Computed values

Experiment gives BAs (F-43m) at ambient pressure a smallest direct gap of 4.12 eV (298 K, ellipsometry). We ran DSH on cubic BAs in F-43m (at 12 GPa) and found that its calculated direct band gap is 4.330 eV.